Relaxed structures from a DFT study of Pb on Ge's site at the 30° Shockley partial in Ge (Fd-3m)

They can include metastable forms and reference structures, such as a clean host or a free molecule. Learned potentials proposed many of the starting structures, and made any amorphous part.

The defect in the dipole's cell (Ge575Pb), relaxed in r2SCAN:
576
Lattice="21.4749 -19.7064 0.976 20.3655 19.7064 -0.8394 0 0 16.0607" pbc="T T T"
Ge 12.515 9.421 -0.335
Ge 28.77 10.257 -0.282
Ge 17.225 6.142 -0.162
Ge 26.493 6.962 -0.189
Ge 26.471 9.412 -0.198
Ge 14.857 10.226 -0.211
Ge 14.887 12.692 -0.184
Ge 21.939 2.858 -0.051
Ge 17.278 3.685 -0.093
Ge 24.242 3.684 -0.078
Ge 24.187 6.138 -0.135
Ge 19.547 6.957 -0.134
Ge 19.527 9.415 -0.149
Ge 21.847 10.232 -0.146
Ge 21.855 12.691 -0.116
Ge 17.225 13.512 -0.123
Ge 24.17 13.513 -0.144
Ge 24.208 15.97 -0.078
Ge 17.29 15.973 -0.045
Ge 19.63 16.806 -0.021
Ge 19.741 -0.418 0.087
Ge 15.197 0.404 0.072
Ge 22.038 0.403 0.065
Ge 12.934 -0.429 0.153
Ge 12.969 -2.9 0.286
Ge 26.877 -2.87 0.273
Ge 29.323 -6.955 0.429
Ge 10.747 -6.302 0.459
Ge 31.66 -6.1 0.533
Ge 10.741 -3.895 0.458
Ge 31.657 -3.607 0.475
Ge 8.409 -7.019 0.582
Ge 6.143 -2.893 0.699
Ge 34.034 -2.84 0.874
Ge 6.207 -0.408 0.875
Ge 3.952 0.429 0.973
Ge 41.321 -0.43 1.115
Ge 39.045 0.416 1.18
Ge 4.235 2.887 1.201
Ge 34.261 -0.388 1.333
Ge 6.604 3.688 1.281
Ge 6.649 6.155 1.369
Ge 34.566 3.768 1.492
Ge 34.584 6.208 1.537
Ge 8.998 6.94 1.581
Ge 11.348 10.266 1.644
Ge 32.257 3.009 1.723
Ge 13.713 6.135 1.748
Ge 29.945 7.037 1.687
Ge 29.936 9.47 1.703
Ge 9.601 -0.653 1.791
Ge 11.435 2.811 1.753
Ge 13.754 3.67 1.832
Ge 27.661 6.16 1.81
Ge 16.042 6.953 1.83
Ge 16.033 9.416 1.81
Ge 25.313 10.227 1.819
Ge 25.314 12.677 1.843
Ge 18.456 2.86 1.939
Ge 25.41 2.866 1.933
Ge 20.768 3.679 1.944
Ge 27.703 3.705 1.868
Ge 20.712 6.135 1.884
Ge 23.025 6.954 1.873
Ge 23.003 9.408 1.858
Ge 18.361 10.233 1.856
Ge 18.38 12.694 1.887
Ge 20.706 13.515 1.902
Ge 30.083 -0.395 2.034
Ge 25.522 0.409 2.036
Ge 20.761 15.973 1.977
Ge 23.083 16.806 1.956
Ge 16.282 -0.42 2.134
Ge 23.23 -0.42 2.071
Ge 11.749 0.384 2.133
Ge 18.581 0.406 2.092
Ge 18.774 -16.816 2.191
Ge 21.094 -15.985 2.17
Ge 21.141 -13.526 2.246
Ge 21.061 -3.693 2.212
Ge 16.419 -2.876 2.226
Ge 23.372 -2.874 2.218
Ge 16.526 -12.687 2.303
Ge 23.467 -12.708 2.263
Ge 16.524 -10.237 2.331
Ge 23.48 -10.247 2.296
Ge 18.835 -9.42 2.292
Ge 25.809 -9.433 2.345
Ge 18.81 -6.966 2.28
Ge 25.795 -6.97 2.325
Ge 14.171 -6.163 2.346
Ge 21.122 -6.149 2.27
Ge 14.127 -3.71 2.292
Ge 28.078 -3.683 2.325
Ge 32.236 0.647 2.347
Ge 28.124 -6.148 2.408
Ge 9.582 -3.009 2.432
Ge 30.399 -2.824 2.406
Ge 30.493 -10.281 2.513
Ge 11.894 -9.455 2.457
Ge 11.88 -7.017 2.48
Ge 32.843 -6.954 2.575
Ge 7.254 -6.214 2.609
Ge 7.278 -3.776 2.653
Ge 35.193 -6.168 2.781
Ge 7.582 0.377 2.799
Ge 35.239 -3.699 2.864
Ge 37.611 -2.898 2.942
Ge 2.848 -0.428 2.978
Ge 0.569 0.416 3.038
Ge 37.901 -0.439 3.164
Ge 35.642 0.399 3.256
Ge 7.803 2.825 3.27
Ge 35.701 2.885 3.444
Ge 10.177 6.081 3.625
Ge 33.428 7.012 3.565
Ge 10.174 3.584 3.686
Ge 31.097 3.89 3.697
Ge 31.089 6.298 3.693
Ge 12.512 6.937 3.727
Ge 12.517 9.421 3.681
Ge 28.781 10.252 3.737
Ge 26.5 6.971 3.826
Ge 26.475 9.422 3.817
Ge 14.854 10.237 3.802
Ge 14.876 12.709 3.828
Ge 14.948 2.854 3.885
Ge 28.867 2.892 3.87
Ge 17.271 3.676 3.925
Ge 24.246 3.685 3.937
Ge 17.219 6.135 3.855
Ge 24.195 6.14 3.879
Ge 19.541 6.953 3.883
Ge 19.527 9.412 3.866
Ge 21.847 10.233 3.869
Ge 21.863 12.691 3.897
Ge 17.217 13.515 3.896
Ge 24.181 13.513 3.869
Ge 24.231 15.972 3.933
Ge 28.901 0.421 4.012
Ge 21.944 2.861 3.963
Ge 17.273 15.977 3.976
Ge 19.612 16.806 3.997
Ge 19.781 -0.416 4.092
Ge 26.633 -0.414 4.085
Ge 15.07 0.402 4.122
Ge 22.075 0.407 4.071
Ge 22.227 -16.817 4.169
Ge 17.639 -15.981 4.222
Ge 24.565 -15.986 4.194
Ge 17.59 -3.697 4.234
Ge 24.555 -3.697 4.249
Ge 19.891 -2.871 4.207
Ge 12.764 -0.455 4.232
Ge 17.672 -13.524 4.291
Ge 24.622 -13.525 4.274
Ge 19.987 -12.703 4.263
Ge 26.961 -12.714 4.342
Ge 19.993 -10.244 4.296
Ge 15.366 -9.422 4.349
Ge 22.312 -9.427 4.3
Ge 15.343 -6.972 4.341
Ge 22.29 -6.969 4.287
Ge 17.648 -6.15 4.288
Ge 24.612 -6.155 4.316
Ge 12.97 -2.902 4.308
Ge 26.87 -2.863 4.291
Ge 13.066 -10.263 4.431
Ge 26.986 -10.244 4.367
Ge 29.333 -6.948 4.442
Ge 29.326 -9.432 4.49
Ge 10.698 -6.17 4.484
Ge 31.673 -6.095 4.541
Ge 10.682 -3.707 4.491
Ge 31.686 -3.601 4.478
Ge 8.402 -7.011 4.603
Ge 6.189 -2.923 4.706
Ge 6.41 -0.457 4.822
Ge 34.078 -2.857 4.872
Ge 4.113 0.409 4.938
Ge 32.312 0.64 4.922
Ge 34.454 -0.422 5.238
Ge 41.242 -0.428 5.163
Ge 38.958 0.413 5.231
Ge 4.26 2.878 5.205
Ge 6.62 3.681 5.277
Ge 6.659 6.151 5.373
Ge 34.587 3.776 5.474
Ge 34.591 6.213 5.546
Ge 32.291 2.993 5.6
Ge 9.004 6.94 5.591
Ge 29.947 7.028 5.735
Ge 29.938 9.463 5.736
Ge 11.347 10.271 5.658
Ge 11.404 2.793 5.784
Ge 13.702 6.124 5.768
Ge 27.657 6.16 5.828
Ge 16.035 6.946 5.844
Ge 16.03 9.411 5.819
Ge 25.311 10.225 5.837
Ge 30.266 -0.364 5.935
Ge 13.737 3.652 5.854
Ge 27.7 3.706 5.873
Ge 20.714 6.137 5.898
Ge 23.026 6.954 5.885
Ge 23.001 9.408 5.874
Ge 18.36 10.229 5.869
Ge 18.383 12.69 5.896
Ge 25.308 12.674 5.867
Ge 20.709 13.514 5.912
Ge 18.46 2.861 5.953
Ge 25.408 2.868 5.953
Ge 20.77 3.681 5.958
Ge 20.767 15.973 5.981
Ge 23.092 16.808 5.96
Ge 16.317 -0.422 6.1
Ge 23.212 -0.42 6.109
Ge 18.605 0.408 6.075
Ge 25.5 0.411 6.083
Ge 18.76 -16.818 6.212
Ge 21.084 -15.984 6.191
Ge 21.06 -3.693 6.228
Ge 16.422 -2.877 6.232
Ge 23.37 -2.873 6.234
Ge 21.135 -13.525 6.264
Ge 16.532 -12.684 6.312
Ge 23.462 -12.702 6.281
Ge 16.526 -10.235 6.345
Ge 23.481 -10.24 6.312
Ge 18.836 -9.419 6.308
Ge 18.809 -6.965 6.299
Ge 25.805 -6.959 6.339
Ge 21.121 -6.148 6.287
Ge 14.132 -3.714 6.312
Ge 28.101 -3.66 6.333
Ge 11.574 0.358 6.257
Ge 11.894 -9.462 6.442
Ge 25.812 -9.425 6.362
Ge 11.885 -7.026 6.442
Ge 14.176 -6.168 6.354
Ge 28.138 -6.132 6.418
Ge 30.437 -2.801 6.403
Ge 30.495 -10.28 6.526
Ge 32.839 -6.949 6.593
Ge 7.245 -6.216 6.634
Ge 9.549 -2.997 6.582
Ge 7.254 -3.781 6.704
Ge 35.187 -6.164 6.805
Ge 35.232 -3.694 6.896
Ge 2.913 -0.424 6.928
Ge 7.396 0.415 6.926
Ge 37.594 -2.89 6.969
Ge 0.63 0.417 6.997
Ge 37.769 -0.421 7.222
Ge 9.531 -0.646 7.259
Ge 35.474 0.444 7.327
Ge 7.767 2.848 7.305
Ge 35.662 2.912 7.466
Ge 10.168 6.086 7.644
Ge 33.431 7.013 7.578
Ge 10.155 3.592 7.708
Ge 31.149 3.719 7.682
Ge 31.132 6.178 7.69
Ge 12.506 6.939 7.744
Ge 12.515 9.423 7.695
Ge 28.767 10.261 7.747
Ge 26.492 6.96 7.843
Ge 26.471 9.411 7.833
Ge 14.857 10.228 7.813
Ge 14.886 12.695 7.833
Ge 14.963 2.853 7.897
Ge 28.867 2.893 7.875
Ge 17.278 3.686 7.938
Ge 17.225 6.143 7.869
Ge 24.187 6.139 7.896
Ge 19.546 6.958 7.898
Ge 19.526 9.416 7.882
Ge 21.846 10.233 7.886
Ge 21.854 12.692 7.916
Ge 17.224 13.513 7.904
Ge 24.169 13.513 7.888
Ge 29.052 0.444 7.95
Ge 21.94 2.859 7.98
Ge 24.243 3.685 7.953
Ge 17.288 15.974 7.98
Ge 24.207 15.971 7.953
Ge 19.628 16.807 8.004
Ge 19.737 -0.418 8.117
Ge 26.747 -0.411 8.057
Ge 15.196 0.405 8.105
Ge 22.033 0.403 8.093
Ge 22.239 -16.817 8.176
Ge 17.62 -15.983 8.241
Ge 24.577 -15.988 8.197
Ge 19.884 -2.873 8.223
Ge 12.933 -0.429 8.184
Ge 17.663 -13.524 8.308
Ge 24.628 -13.527 8.281
Ge 19.981 -12.704 8.281
Ge 19.994 -10.245 8.311
Ge 22.314 -9.425 8.316
Ge 22.297 -6.966 8.3
Ge 17.637 -6.15 8.305
Ge 24.619 -6.149 8.329
Ge 17.582 -3.694 8.25
Ge 24.563 -3.689 8.26
Ge 12.969 -2.9 8.317
Ge 26.885 -2.862 8.3
Ge 26.968 -12.722 8.35
Ge 13.049 -10.246 8.446
Ge 26.988 -10.249 8.38
Ge 15.36 -9.428 8.364
Ge 15.332 -6.978 8.359
Ge 29.325 -9.432 8.504
Ge 29.329 -6.947 8.458
Ge 10.746 -6.301 8.489
Ge 10.74 -3.895 8.489
Ge 31.67 -3.596 8.498
Ge 8.408 -7.016 8.613
Ge 31.665 -6.092 8.559
Ge 6.142 -2.892 8.732
Ge 34.047 -2.846 8.901
Ge 6.207 -0.407 8.907
Ge 3.951 0.429 9.004
Ge 41.318 -0.428 9.129
Ge 39.041 0.418 9.18
Ge 4.235 2.887 9.232
Ge 34.287 -0.396 9.327
Ge 6.604 3.688 9.312
Ge 6.649 6.155 9.399
Ge 34.566 3.768 9.517
Ge 34.585 6.208 9.566
Ge 8.998 6.94 9.611
Ge 32.258 3.012 9.727
Ge 29.951 7.025 9.695
Ge 29.939 9.46 9.721
Ge 11.346 10.27 9.674
Ge 9.601 -0.653 9.825
Ge 11.435 2.811 9.784
Ge 13.712 6.137 9.778
Ge 27.667 6.152 9.838
Ge 16.031 9.42 9.838
Ge 25.313 10.227 9.85
Ge 13.754 3.671 9.863
Ge 27.714 3.695 9.898
Ge 20.713 6.136 9.915
Ge 16.041 6.957 9.86
Ge 23.026 6.954 9.904
Ge 23.002 9.408 9.89
Ge 18.359 10.235 9.886
Ge 18.376 12.697 9.917
Ge 25.314 12.677 9.875
Ge 20.703 13.517 9.933
Ge 30.09 -0.396 10.034
Ge 25.533 0.408 10.044
Ge 18.457 2.861 9.97
Ge 25.417 2.865 9.96
Ge 20.769 3.68 9.975
Ge 20.756 15.976 10.006
Ge 23.079 16.806 9.986
Ge 23.238 -0.42 10.089
Ge 18.582 0.407 10.123
Ge 18.768 -16.816 10.219
Ge 21.09 -15.985 10.199
Ge 21.063 -3.692 10.24
Ge 23.375 -2.874 10.245
Ge 16.283 -0.42 10.165
Ge 11.749 0.384 10.164
Ge 32.255 0.638 10.239
Ge 21.14 -13.527 10.275
Ge 16.527 -12.686 10.333
Ge 23.466 -12.708 10.293
Ge 23.481 -10.246 10.326
Ge 18.836 -9.42 10.321
Ge 18.811 -6.966 10.309
Ge 21.123 -6.148 10.298
Ge 14.127 -3.711 10.322
Ge 16.419 -2.876 10.256
Ge 16.525 -10.237 10.361
Ge 25.81 -9.432 10.375
Ge 25.797 -6.968 10.355
Ge 14.172 -6.164 10.376
Ge 28.127 -6.145 10.437
Ge 28.082 -3.679 10.352
Ge 30.405 -2.82 10.429
Ge 30.493 -10.28 10.542
Ge 11.895 -9.458 10.485
Ge 11.881 -7.02 10.509
Ge 9.582 -3.01 10.463
Ge 32.842 -6.949 10.606
Ge 7.254 -6.215 10.641
Ge 7.277 -3.777 10.685
Ge 35.198 -6.182 10.805
Ge 7.58 0.376 10.832
Ge 35.254 -3.722 10.882
Ge 37.617 -2.896 10.971
Ge 2.838 -0.427 11.005
Ge 0.555 0.416 11.064
Ge 37.925 -0.436 11.172
Ge 35.671 0.4 11.253
Ge 7.802 2.825 11.301
Ge 35.689 2.887 11.48
Ge 33.429 7.013 11.595
Ge 10.173 3.585 11.716
Ge 31.099 3.895 11.715
Ge 10.176 6.081 11.655
Ge 31.086 6.301 11.709
Ge 12.516 9.423 11.711
Ge 12.511 6.938 11.758
Ge 26.478 9.418 11.846
Ge 14.854 10.237 11.834
Ge 28.786 10.241 11.762
Ge 14.949 2.854 11.915
Ge 28.875 2.882 11.906
Ge 17.218 6.137 11.885
Ge 24.199 6.138 11.908
Ge 19.541 6.954 11.913
Ge 26.505 6.967 11.853
Ge 19.526 9.414 11.896
Ge 21.846 10.233 11.9
Ge 14.876 12.708 11.862
Ge 21.861 12.693 11.927
Ge 17.215 13.517 11.928
Ge 24.179 13.514 11.899
Ge 28.891 0.404 12.029
Ge 21.948 2.86 11.992
Ge 17.271 3.678 11.955
Ge 24.251 3.682 11.964
Ge 17.271 15.979 12.009
Ge 24.228 15.973 11.963
Ge 19.609 16.807 12.029
Ge 19.79 -0.415 12.12
Ge 26.622 -0.419 12.099
Ge 22.086 0.406 12.097
Ge 22.223 -16.818 12.198
Ge 24.562 -15.987 12.223
Ge 19.894 -2.87 12.236
Ge 15.072 0.402 12.153
Ge 17.631 -15.982 12.253
Ge 17.672 -13.523 12.32
Ge 24.62 -13.526 12.304
Ge 19.987 -12.703 12.293
Ge 19.992 -10.244 12.325
Ge 22.311 -9.429 12.329
Ge 22.288 -6.971 12.315
Ge 24.609 -6.159 12.345
Ge 17.65 -6.149 12.318
Ge 17.592 -3.695 12.263
Ge 24.553 -3.7 12.277
Ge 12.97 -2.903 12.338
Ge 26.867 -2.869 12.319
Ge 12.766 -0.455 12.262
Ge 26.96 -12.715 12.371
Ge 26.985 -10.246 12.397
Ge 15.367 -9.42 12.378
Ge 15.344 -6.971 12.371
Ge 13.068 -10.263 12.459
Ge 29.326 -9.433 12.52
Ge 29.333 -6.949 12.473
Ge 10.699 -6.173 12.514
Ge 10.683 -3.71 12.521
Ge 31.686 -3.586 12.513
Ge 8.405 -7.019 12.63
Ge 31.673 -6.087 12.573
Ge 6.186 -2.924 12.737
Ge 34.113 -2.913 12.906
Ge 6.403 -0.458 12.853
Ge 4.103 0.408 12.968
Pb 32.344 0.581 13.018
Ge 41.234 -0.426 13.196
Ge 4.257 2.877 13.235
Ge 34.691 -0.54 13.277
Ge 38.947 0.411 13.265
Ge 6.617 3.679 13.306
Ge 6.657 6.149 13.403
Ge 34.6 3.814 13.515
Ge 34.61 6.243 13.579
Ge 9.002 6.938 13.621
Ge 32.285 3.142 13.681
Ge 11.345 10.269 13.689
Ge 11.403 2.793 13.813
Ge 13.701 6.124 13.798
Ge 29.952 7.021 13.765
Ge 29.941 9.457 13.765
Ge 13.737 3.652 13.883
Ge 27.701 3.704 13.902
Ge 20.716 6.136 13.927
Ge 27.66 6.158 13.859
Ge 16.034 6.948 13.876
Ge 23.028 6.953 13.914
Ge 16.029 9.413 13.852
Ge 23.002 9.407 13.902
Ge 18.359 10.229 13.9
Ge 25.313 10.223 13.865
Ge 18.382 12.691 13.928
Ge 25.308 12.672 13.895
Ge 20.708 13.515 13.943
Ge 30.098 -0.448 14.035
Ge 18.462 2.862 13.982
Ge 25.409 2.865 13.983
Ge 20.772 3.68 13.987
Ge 20.765 15.974 14.013
Ge 23.09 16.808 13.991
Ge 16.322 -0.422 14.13
Ge 23.219 -0.419 14.14
Ge 18.611 0.408 14.104
Ge 25.508 0.409 14.113
Ge 18.755 -16.82 14.242
Ge 21.08 -15.987 14.221
Ge 21.132 -13.529 14.295
Ge 16.547 -12.665 14.343
Ge 23.457 -12.708 14.312
Ge 23.474 -10.249 14.342
Ge 18.843 -9.411 14.339
Ge 18.812 -6.959 14.329
Ge 21.123 -6.146 14.317
Ge 14.134 -3.714 14.342
Ge 21.062 -3.69 14.258
Ge 16.424 -2.877 14.262
Ge 23.372 -2.873 14.264
Ge 11.574 0.357 14.286
Ge 16.534 -10.221 14.376
Ge 25.803 -9.438 14.392
Ge 25.789 -6.978 14.369
Ge 14.177 -6.167 14.384
Ge 28.118 -6.163 14.449
Ge 28.071 -3.702 14.366
Ge 30.395 -2.858 14.447
Ge 11.896 -9.463 14.472
Ge 11.886 -7.027 14.472
Ge 30.493 -10.282 14.557
Ge 32.836 -6.951 14.626
Ge 9.549 -2.999 14.611
Ge 7.247 -6.221 14.662
Ge 7.255 -3.786 14.732
Ge 35.188 -6.18 14.849
Ge 35.238 -3.716 14.949
Ge 37.595 -2.891 15.007
Ge 2.905 -0.424 14.961
Ge 0.62 0.416 15.034
Ge 7.395 0.414 14.954
Ge 9.53 -0.647 15.286
Ge 37.789 -0.422 15.285
Ge 7.766 2.847 15.335
Ge 35.497 0.442 15.4
Ge 35.663 2.917 15.498
Ge 33.432 7.02 15.612
Ge 10.154 3.591 15.738
Ge 10.167 6.085 15.675
Ge 31.124 6.204 15.748
Ge 31.131 3.755 15.759
Ge 12.506 6.938 15.774
Ge 14.964 2.853 15.927
Ge 28.857 2.898 15.911
Ge 29.007 0.446 16.034
Ge 26.718 -0.416 16.115
Ge 22.237 -16.818 16.206
Ge 24.575 -15.99 16.228
Ge 17.622 -15.983 16.274
Ge 17.664 -13.523 16.34
Ge 24.626 -13.529 16.312
Ge 19.982 -12.704 16.312
Ge 19.993 -10.245 16.342
Ge 22.313 -9.427 16.347
Ge 22.293 -6.968 16.332
Ge 17.639 -6.148 16.336
Ge 17.583 -3.693 16.281
Ge 24.557 -3.693 16.293
Ge 19.886 -2.872 16.253
Ge 26.966 -12.725 16.381
Ge 26.985 -10.254 16.411
Ge 15.362 -9.424 16.396
Ge 15.333 -6.975 16.39
Ge 24.615 -6.153 16.36
Ge 13.05 -10.24 16.479
Ge 29.322 -9.438 16.535
